reaction [Hg(H$_{2}$O)$_{6}$]²⁺ + C$_{2}$H$_{2}$N$_{3}$⁻ ⇌ [Hg(C$_{2}$H$_{3}$N$_{3}$)(OH)(H$_{2}$O)]⁺ + 4 H$_{2}$O in aqueous solution, ligand, in any protonation state: 1,2,4-triazole by ωB97M-V/C-PCM//B3LYP-D4 with no outer waters (remark: the same calculation in ωB97M-V/SMD missed its lab check) -> base-10 logarithm of the binding constant K at 25 °C 22.7
stack of α-In2Se3-type Ga2Se3 (fourfold side up), α-In2Se3-type Ga2Se3 (fourfold side down) and α-In2Se3-type Ga2Se3 (fourfold side up) (bottom to top) in AcBbA BcCaB CbAaC stacking, site letters run upward through the stack, cations lowercase and anions uppercase by rev-vdW-DF2 (remark: not checked against measurements) -> E$_{v}$ vs. top-surface vacuum level -5.009 eV, conduction band edge with respect to the vacuum level above the slab -4.409 eV
bare W(110), reaction Ru(tmm)(CO)3 → C7H5O3Ru* + H* (by C-H scission; Ru(tmm)(CO)3 = tricarbonyl(trimethylenemethane)ruthenium) at a full inhibitor layer of 3-hexyne (bound by hexyne → C6H9* + ½ H2; 3.4 per nm²), less one molecule per cell,, 1.48 nm² cell by rev-vdW-DF2//r2SCAN+rVV10 (remark: not checked against measurements) -> transition-state energy relative to the separated reactants 0.05 eV, activation barrier from the adsorbed state 0.80 eV, inhibitor-induced shift in transition-state energy (inhibited minus uninhibited surface, each at its best site) 5.05 eV, reaction energy to the adsorbed products, relative to the separated reactants -0.80 eV
Cl-loss channel forming GeCl(C$_{2}$H$_{4}$)⁻ in DEA to gaseous GeCl$_{2}$(C$_{2}$H$_{4}$) by ωB97M-V//ωB97X-D3(BJ) (remark: not checked against measurements) -> 0 K thermochemical limit for the reaction 1.75 eV
amorphous SiBCN network in which 8% of the atoms are hydrogen (simulation cell Si$_{28}$B$_{24}$N$_{54}$C$_{8}$H$_{10}$), one Ne atom, at one cell's bottleneck, in a ring of 3 Si, 4 B, 1 C and 6 N atoms, centred 1.41 Å from the nearest atom of the undisturbed glass, closest contact Ne to H 1.88 Å, at the transition state by r2SCAN+rVV10 (remark: the glass is a bond-switching model) -> harmonic wavenumber ν̃ of the highest-frequency guest mode in a rigid glass matrix 350 cm⁻¹, 2nd largest harmonic wavenumber of the guest species with the host immobilized 180 cm⁻¹
anti-aligned bilayer PtS$_{2}$ under interlayer sliding (initial stacking AbC AcB, final stacking AbC BaC), site letters run upward through the stack, cations lowercase and anions uppercase by optB86b-vdW (remark: the same calculation in r2SCAN+rVV10 missed its lab check; sensitive to the choice of valence shells) -> shear domain wall width (Frenkel-Kontorova model) 3.00 nm
Pt(111) with 0.9×10¹⁴ cm⁻² Br adsorbed on the terrace, etch step *PtBr + *Br → PtBr2(g) (the Pt is an adatom, and takes Br from the terrace), 1.07 nm^2 surface supercell by rev-vdW-DF2//r2SCAN+rVV10 (remark: not checked against measurements; its electronic state is in doubt) -> ΔE$_{rxn}$ before desorption of the products -0.20 eV
amorphous SiO$_{2}$ slab with an areal density of 4.1 OH per nm², etch step (*O)SiF3 + HF(g) → *OH + SiF4(g) (HF breaking the last Si-O back bond, with a neighbouring group of the surface as the proton's relay; once the site has reacted with 2 HF), initial Si site coordination: 3 F at 1.56/1.57/1.57 Å + 1 O at 1.60 Å, A$_{cell}$ = 1.45 nm² by RPBE//r2SCAN+rVV10 (remark: r2SCAN+rVV10 missed its lab check on barriers; a lower path may exist; one patch of a glass that a learned potential made; one site of one small amorphous model; the surface is metastable, as it has a lower form) -> activation energy from the adsorbed state 0.99 eV, transition-state energy relative to the separated reactants 0.76 eV, reverse barrier height referenced to the adsorbed products 0.99 eV
gas-phase dissociative electron attachment e⁻ + 4-CF3C6H4NH2 → C6H6N (SMILES Nc1cc[c]cc1) + CF3⁻, parent molecule: 4-(trifluoromethyl)aniline by B2GP-PLYP-D3(BJ)//ωB97X-D3(BJ) (remark: not checked against measurements) -> 0 K thermochemical limit for the reaction 3.17 eV
F-43m SiGe containing 7.3×10²⁰ cm⁻³ of In_Si defects (3.12% of Si sites), ordered alloy, periodically repeated neutral dopants, lattice constants fixed at the undoped r2SCAN values, no SOC by HSE06 on r2SCAN geometries (remark: this method missed its lab check) -> hole Drude effective mass 0.329 m_0, Drude plasma frequency 1.75 eV
amorphous Al2O3 with 7.2 OH per nm², reaction [C2H3O2]* + AlMe2(OiPr) → Me* + [C2H3O2]AlMe(OiPr)* (AlMe2(OiPr) = isopropoxodimethylaluminium) at a full inhibitor layer of acetic acid (bound by AcOH + OH* → C2H3O2* + H2O; 5.4 per nm²), 1.11 nm² cell, gas at 10 Pa by transition-state theory on ωB97M-V//r2SCAN+rVV10 (remark: not checked against measurements; one patch of a glass that a learned potential made; the product can fall back, so it assumes a further step that takes 1 s; the reference layer relaxed to a lower form; the slab has a lower form; with estimated vibrations) -> log10 of the net rate per site in s⁻¹ at 150 °C, ignoring competing reactions -20.9, log10 of the net rate per site in s⁻¹ at 250 °C, ignoring competing reactions -20.5, log10 of the net rate per site in s⁻¹ at 350 °C, ignoring competing reactions -20.2
Ga vacancy with added 3 H near the interface of amorphous SiO2 on amorphous InGaZnO4 (model 2), d$_{int}$ = 2.4 Å (in a-InGaZnO$_{4}$, from interface #1) by r²SCAN (remark: one site in one model; the glass itself may hold the carrier; includes a wider rearrangement of the stack; an unsure charge correction; the same calculation in HSE06 missed its lab check) -> +4/0 trap level above the valence band edge of amorphous InGaZnO$_{4}$ 0.14 eV